Calculated properties

AlB2-type ZrB2 in P6/mmm by r2SCAN + Boltzmann transport with electron-phonon scattering (remark: this method missed its lab check on Hall coefficients for a constant mean free path) -> ordinary weak-field Hall coefficient at 295 K (negative if electron-like) (field along a) -23.5 ×10⁻¹⁰ m³/C, ordinary weak-field Hall coefficient at 295 K (negative if electron-like) (field along c) -13.5 ×10⁻¹⁰ m³/C, ordinary weak-field Hall coefficient at 295 K (negative if electron-like) (averaged over directions) -20.2 ×10⁻¹⁰ m³/C, phonon-limited Hall mobility at 295 K (from the means over directions) 400 cm²/(V s)
polar orthorhombic ZrO₂ (space group 29) with cation-site Y at 6.25% and compensating O vacancies on 1.56% of the O sublattice, (001) epitaxial film, biaxial strain of -2%, alloy modelled by one Zr₃₀Y₂O₆₃ SQS, spatially uniform switching where the spacer layers turn polar and the polar layers turn into spacers by LDA (remark: not checked against measurements) -> switching barrier 29.8 meV per formula unit, energy of the reversed state relative to the start, with the dopants left in place 22.6 meV per formula unit, spontaneous polarization (half the charge switched along c) 53.7 μC/cm²
gas-phase reaction Si(CH3)2(N(CH3)2)2 + Si(OH)2(OSiH3)2 → Si(CH3)2(N(CH3)2)(OSi(OH)(OSiH3)2) + HN(CH3)2, second reactant: a molecular model of a geminal silanol; surface modeled: silica by ωB97M-V//ωB97X-D3(BJ) (remark: not checked against measurements) -> reaction enthalpy at 298 K -79.9 kJ/mol, Gibbs energy of reaction at 100 °C and 1 bar -65.9 kJ/mol, Gibbs energy of reaction at 200 °C and 1 bar -62.6 kJ/mol, Gibbs energy of reaction at 300 °C and 1 bar -59.2 kJ/mol, Gibbs energy of reaction at 400 °C and 1 bar -55.8 kJ/mol
NiAl (nickel monoaluminide) in Pm-3m, #221, interstitial B (Bᵢ) diffusion, rate-limiting transition state for 3D diffusion, B with 4 Ni and 2 Al neighbors by r2SCAN -> shortest B-Ni distance 1.93 Å, shortest B-Al distance 1.95 Å, distance of B from the nearest ideal Al site 1.44 Å, length of B's hop 0.85 Å
the gas-phase dissociative ionization e⁻ + CH2=CMeCOOMe → CH3OC(O)CCH2⁺ (rearranged) + CH3 + 2 e⁻, parent molecule: methyl methacrylate by ωB97M-V//ωB97X-D3(BJ) -> thermochemical threshold energy at 0 K 12.40 eV
fluorinated (-111) surface of monoclinic HfO₂ with 18.3 F atoms per nm², reaction Hf* + F* + CH4(g) → Hf(CH3)* + HF(g) at a top Hf atom (originally bonded to already come out onto the surface, 6.3 Å from its site, and has 6 F), on a reconstructed surface, cell area 1.31 nm² by r2SCAN+rVV10 (remark: not checked against measurements; the surface has many rebuilt forms, and lower ones may exist; the surface is metastable, as it has a lower form) -> reaction energy of the ligand's uptake 2.41 eV
Cu at the coincidence interface of Rh(111) with N-terminated TiN(111), one solute atom per 1.00 nm², matched at 16:13 surface cells, rotated by 13.9°, TiN strained by -0.4% and -0.4% by r2SCAN (remark: this method missed its lab check; an idealized interface, with no sites tried inside the TiN; the host has moments that may be an artifact) -> Rice-Wang change in the work of separation per solute atom (negative if embrittling) (solute on the TiN fracture surface) 0.15 eV, change in the work of separation per area (solute on the TiN fracture surface) 0.02 J/m²
rutile TiO₂ with 1 Ti replaced by Bi and 1 interstitial hydrogen in a supercell of 8 formula units, most stable configuration found, fully relaxed cell, P1 symmetry by r2SCAN+rVV10 (remark: not checked against measurements) -> share of O in the valence band edge 0.60, share of Bi in the valence band edge 0.25, share of Ti in the valence band edge 0.14, share of Ti in the conduction band edge 0.95, share of O in the conduction band edge 0.05
gas-phase reaction CrCp2 + H2O → CrCp(OH) + CpH by PBE0-D3(BJ) (remark: a ground state's spin is unsure) -> magnitude of the transition state's imaginary frequency 1268 cm-1, O-H distance in the transition state (breaking bond) 1.294 Å, Cr-C distance in the transition state (breaking bond) 2.892 Å, C-H distance in the transition state (forming bond) 1.320 Å, Cr-O distance in the transition state (forming bond) 1.954 Å
product complex (PC) for the ligand exchange Nb(CH₃)₃Cl₂(g) + AlH₃(g) → NbH(CH₃)₃Cl(g) + AlH₂Cl(g), singlet state by ωB97M-V//ωB97X-D3(BJ) (remark: not checked against measurements) -> enthalpy at 298 K relative to the separated reactants -117.2 kJ/mol
insertion reaction SiH₂Cl₂ + SiCl₂ → SiH₂ClSiCl₃ in the gas phase by ωB97X-D3(BJ) -> Si-Cl distance (broken bond, in the product) 3.56 Å, Si-Cl Mayer bond order (broken bond, in the product) 0.03, Si-Si distance (new bond in the product) 2.32 Å, Si-Si Mayer bond order (new bond in the product) 0.91, Si-Cl distance (new bond in the product) 2.04 Å, Si-Cl Mayer bond order (new bond in the product) 1.21
interstitial O in amorphous In-Ga oxide (In:Ga = 3:1), at a site where it rests at charge 0 as a peroxide ion, with O bonded to Ga at 2.04 Å, In at 2.14 Å, and O bonded to In at 2.16 Å, In at 2.32 Å, In at 2.40 Å, Fermi level at the conduction band minimum, against ½O2 by HSE06 (remark: a learned potential made the glass; not checked against measurements, and a related check on crystals missed; a single hole may be bound too weakly; one site in one model) -> formation energy (charge -1) 1.03 eV